## Ru-doped Σ3 (112)[1-10] symmetric tilt grain boundary in bcc Mo, one solute atom per 0.73 nm²
r2SCAN results
remark: this method missed its lab check
segregation energy at the preferred site with respect to the substitutional position in bulk Mo (negative = exothermic): -0.43 eV

## Cl at the coincidence interface of Mo(001) with TiN(001), one solute atom per 0.79 nm², matched at 8:9 surface cells, rotated by 45°, TiN strained by -0.7% and -0.7%
PBEsol results
remark: not checked against measurements; an idealized interface, with no sites tried inside the TiN
segregation energy at the preferred site with respect to the substitutional position in bulk Mo (negative = exothermic): -2.78 eV